First-principles data

We ran r2SCAN+rVV10 on indium trihydroxide (R3̄) and found that its shear modulus is 44 GPa and its Young's modulus is 112 GPa. When Sr2NiIrO6 (C2/m) is calculated with r2SCAN+U, the shear modulus is 42 GPa and the Young's modulus is 114 GPa. We ran r2SCAN on W2Mo9MnC6 (Cm) and found that its shear modulus is 148 GPa and its Young's modulus is 380 GPa. When FeB-type TiSi (Pnma) is calculated with r2SCAN, the shear modulus is 106 GPa and the Young's modulus is 259 GPa. When it is measured, the Young's modulus is 214.84 GPa. We ran r2SCAN+U on Li₃MnAl₃O₇ (P2₁) and found that its shear modulus is 54 GPa and its Young's modulus is 137 GPa. We ran r2SCAN on HfTaOs₄Al₂ (P4/mmm) and found that its shear modulus is 122 GPa and its Young's modulus is 317 GPa. We ran r2SCAN+U on Ni₃Mn₂GeO₈ (R3m) and found that its shear modulus is 67 GPa and its Young's modulus is 178 GPa. When lithium nickel dioxide (C2/m) is calculated with r2SCAN+U, the shear modulus is 92 GPa and the Young's modulus is 230 GPa. We ran r2SCAN on CeIr₂ (Fd3̄m) (treated as non-magnetic) and found that its shear modulus is 75.6 GPa and its Young's modulus is 203 GPa. When Mn₂GeTe₄ (P4̄m2) is calculated with r2SCAN+rVV10, the shear modulus is 13 GPa and the Young's modulus is 32 GPa. We ran PBEsol on Re₆MnB₃ (P6₃mc) and found that its shear modulus is 170 GPa and its Young's modulus is 440 GPa. When Fe₁₀O₁₃(OH)₂Br₂ (C2) is calculated with r2SCAN+U+rVV10, the shear modulus is 22 GPa and the Young's modulus is 57 GPa.